First-principles data

compound  space group  case  method  remark  result  lab value
Al2GeSiO7  Cm  F substituting for O (site 5 of 5), 7.14% F  DFT-r2SCAN  doubtful: differences from other cells or methods may come from unequal k-meshes, smearings or other settings  largest single-site spin moment (m_max) 0.176 μ_B  -
RuCuAl4  I422  -  PET-OMAD-S (machine-learned potential)  -  elastic stiffness coefficient c44 42.34 GPa  -
Sb4Se3Te3  C2/m  sheet, 2 layers  r2SCAN+D3(BJ)  -  theoretical electronic band gap 0.54 eV  bulk Sb2Se1.5Te1.5 (alloy): optical gap 0.09 eV (optical properties)
Sc3In3AlN7  Cm  V_{Sc}^× defect (site 2 of 3), 28-atom host supercell  DFT-PBEsol  -  largest single-site spin moment (m_max) 0.328 μ_B  -